At the HSE06 level, Ga-on-Si substitution near the SiO₂/polar Al₀.₂₅Ga₀.₇₅N interfaces (5.8 Å into the amorphous SiO2 from interface 2, the N face, (000-1), of Al0.25Ga0.75N against SiO2, at a site bonded to 4 O, Fermi level at the VBM of Al0.25Ga0.75N, against α-Ga and Si) (remark: one site in one model; includes a wider rearrangement of the stack; a hybrid's energy for a metal is a doubtful reference; not checked against measurements) shows a formation energy of the +1 charge state of 4.70 eV.
According to rev-vdW-DF2, SiH₃SiH₂ on F/Rh(111) at an F precoverage of 9.9 atoms/nm² (A = 1.01 nm²) (remark: this method missed its lab check on clean surfaces) has a formation energy referenced to gas-phase SiH₄ and H₂ of -2.30 eV.
According to rev-vdW-DF2, atomic H adsorbed on Ru(10-15) precovered with 17.7 Si per nm² (1.35 nm² cell) (remark: this method missed its lab check on clean surfaces; the surface itself rearranges; the layer rearranges into a lower form than its reference; the layer is metastable) has a formation energy E_f with respect to gaseous H₂ of -0.73 eV and a change in adsorption energy relative to the clean surface (positive = weaker binding) of -0.09 eV.
At the HISS level, substitutional N on the O site in amorphous Ga-Zn-O (Ga:Zn = 1:1) (O site originally coordinated by two Ga (1.86, 1.87 Å) and one Zn (1.93 Å), Fermi level at the CBM, referenced to ½N₂ and ½O₂) (remark: a learned potential made the glass; not checked against measurements, and a related check on crystals missed; a single hole may be bound too weakly; one site in one model) shows an energy required to form the defect in charge state 0 of 4.65 eV.
At the RPBE//rev-vdW-DF2 level, Al(Me-amd) adsorbed on Al/Cu-terminated η2-CuAl(001) (axes b < c < a) (Me-amd: N,N'-dimethylacetamidinate) (remark: the same calculation in rev-vdW-DF2 missed its lab check) shows a formation energy relative to Al(s), CH₄(g), NH₃(g) and H₂(g) of 4.97 eV.
At the rev-vdW-DF2 level, BF adsorbed on Ir(100) (remark: this method missed its lab check) shows a reaction energy to form it from the gases BH₃, HF and H₂ of -3.67 eV.
According to RPBE//rev-vdW-DF2, CH2NCH2 adsorbed on Al-terminated Ni2Al3(10-11) (remark: the same calculation in rev-vdW-DF2 missed its lab check) has a reaction energy to form it from the gases CH₄, NH₃ and H₂ of 2.19 eV.
At the r2SCAN level, O-vacancy defect near the interface between HfSiO₄ and Si(001) (1.2 Å into the amorphous HfSiO4 from interface 2, the lower (001) face of Si against HfSiO4, at a site bonded to 1 Hf + 1 Si, Fermi level at the VBM of Si, against O2 molecules) (remark: one site in one model; not converged with the cell's size; a lower structure may be missing; not checked against measurements) shows a formation energy of the +2 charge state of 6.74 eV.
According to HISS, an interstitial C defect in the near-interface region of a SiO₂/4H-SiC(112̄0) stack (6.3 Å into the 4H-SiC from interface 2, bonded to 1 C + 2 Si at charge +2, bonded to 1 C + 3 Si at charge -2, Fermi level at the VBM of 4H-SiC, against graphite) (remark: one site in one model; not checked against measurements) has a formation energy of the +2 charge state of 3.73 eV, a formation energy of the +1 charge state of 4.78 eV, a formation energy of the 0 charge state of 6.59 eV, a formation energy of the -1 charge state of 9.47 eV and a formation energy of the -2 charge state of 12.73 eV.
According to rev-vdW-DF2, SiH3 adsorbed on Si-terminated NbSi2(10-12) precovered with 5.2 I per nm² (1.53 nm² cell) (remark: this method missed its lab check on clean surfaces; the layer rearranges into a higher form than its reference, and a lower one may exist; an adsorbed state may be short-lived) has a formation energy referenced to gas-phase SiH₄ and H₂ of -0.67 eV and a change in adsorption energy relative to the clean surface (positive = weaker binding) of 0.24 eV.
According to r²SCAN+rVV10//rev-vdW-DF2, MoCpN(CO) adsorbed on Mo(110) precovered with 10.7 O per nm² (A = 1.12 nm²) (remark: the same calculation in rev-vdW-DF2 missed its lab check on clean surfaces; the layer rearranges into a higher form than its reference, and a lower one may exist; the layer has a lower arrangement that the search missed) has a formation energy referenced to solid Mo and gas-phase CH₄, H₂O, NH₃ and H₂ of 5.56 eV and a change in adsorption energy relative to the clean surface (positive = weaker binding) of 1.45 eV.
According to r2SCAN, interstitial O near the interface of amorphous HfO2 on amorphous InGa3Zn2O8 (0.1 Å into the amorphous HfO2 from interface 2, bonded to 1 Hf + 2 O at charge +2, bonded to 2 Hf + 1 In at charge -2, Fermi level at the VBM of amorphous InGa3Zn2O8, against O2 molecules) (remark: one site in one model; not converged with the cell's size; not checked against measurements) has a formation energy of the -2 charge state of 2.27 eV.
According to HISS, a V_O defect in the vicinity of the interface between HfO₂ and the In-terminated (001) surface of InP (2.1 Å into the amorphous HfO2 from interface 1, the upper cation-terminated (001) face of InP against HfO2, at a site bonded to 3 Hf, Fermi level at the VBM of InP, against O2 molecules) (remark: one site in one model; includes a wider rearrangement of the stack; not converged with the cell's size; a lower structure may be missing; not checked against measurements) has a formation energy of the +2 charge state of -1.21 eV.
According to r2SCAN, interstitial H near the interface of amorphous SiO2 on β-Ga2O3(-201) (1.5 Å into the amorphous SiO2 from interface 2, bonded to 1 O at charge +1, bonded to 1 Ga at charge -1, Fermi level at the VBM of β-Ga2O3, against H2 molecules) (remark: one site in one model; not checked against measurements) has a formation energy of the +1 charge state of -2.49 eV and a formation energy of the -1 charge state of 3.02 eV.
According to rev-vdW-DF2, CCHCHCHCHC adsorbed on Si/Ti-terminated C54-TiSi2(131) (axes a < b < c) (remark: this method missed its lab check) has a formation energy referenced to gas-phase CH₄ and H₂ of 6.24 eV.
At the HISS level, N on O's site in amorphous In-Ga-Zn oxide (In:Ga:Zn = 2:2:1) (at an O site originally bonded to Ga at 1.85 Å, Ga at 1.86 Å, In at 2.25 Å, Fermi level at the conduction band minimum, against ½N2 and ½O2) (remark: a learned potential made the glass; not checked against measurements, and a related check on crystals missed; one site in one model; includes a lasting rearrangement of the glass) shows an energy required to form the defect in charge state -1 of 3.91 eV.
At the rev-vdW-DF2 level, Cu(cyclo[CCH2CH2CHCHCH2CH2CH]) adsorbed on Al/Cu-terminated θ-CuAl2(101) (remark: this method missed its lab check) shows an energy of formation from Cu(s), CH₄(g) and H₂(g) of 7.79 eV.
According to rev-vdW-DF2, CHCCHCC adsorbed on Al/Ru-terminated RuAl(110) (remark: this method missed its lab check) has a formation energy referenced to gas-phase CH₄ and H₂ of 5.82 eV.
At the r²SCAN+rVV10//rev-vdW-DF2 level, Al(CH3CH(CH2)CH3)F adsorbed on Al-terminated D023-ZrAl3(110) (remark: the same calculation in rev-vdW-DF2 missed its lab check) shows a formation energy relative to Al(s), CH₄(g), HF(g) and H₂(g) of 0.06 eV.
According to rev-vdW-DF2, Hf(cyclo[CCHCHCHCH])(NH) adsorbed on Hf/N-terminated HfN(100) (remark: this method missed its lab check) has a formation energy relative to Hf(s), CH₄(g), NH₃(g) and H₂(g) of 3.35 eV.
At the r²SCAN+rVV10//rev-vdW-DF2 level, SiH₃SiH₂SiH₂ on Si-terminated tetragonal WSi₂(112) with 9.6 preadsorbed Si atoms/nm² (A = 1.24 nm²) (remark: the same calculation in rev-vdW-DF2 missed its lab check on clean surfaces; the surface itself rearranges) shows a formation energy referenced to gas-phase SiH₄ and H₂ of -1.24 eV and a change in adsorption energy relative to the clean surface (positive = weaker binding) of -0.13 eV.